Simulation summary

rhombohedral Ca2NH (R-3m), (11-20) slab, 7.1 Å slab | PBEsol | γ_surf: 1.19 J/m²
tetragonal BaScAu (P4/nmm), (1 0 0) slab, 7.2 Å slab | r2SCAN+D3(BJ)-ATM | γ_surf: 0.88 J/m²
orthorhombic Ni5Ge (Cmmm), (0 1 0) slab, 20.7 Å slab | PBEsol | γ_surf: 2.71 J/m²
monoclinic Hf2NbWC4 (C2/m), (0 1 0) slab, 4.7 Å slab | r2SCAN+SOC (remark: doubtful: it includes the strain energy of another functional's geometry) | γ_surf: 3.40 J/m²
TlSe-type InGaSe2, (1 0 0) slab, 12.1 Å slab | LDA | γ_surf: 0.26 J/m²
MgCd2Hg2S5 (I-4m2), (100) surface, 6.2 Å film | LDA (remark: doubtful: it includes the strain energy of another functional's geometry) | γ_surf: 0.60 J/m²
orthorhombic IrPTe (Pmn2_1), (1 0 0) slab, 9.6 Å slab | TM | γ_surf: 1.58 J/m²
orthorhombic ZrCoSi (Pnma), (0 0 1) slab, 10.6 Å slab | r²SCAN | γ_surf: 2.68 J/m²